Simulation summary

SnPd6Zr [P4/mmm, tetragonal]
functional: r2SCAN
resistivity times mean free path along worst axis: 28.8 ×10⁻¹⁶ Ω m²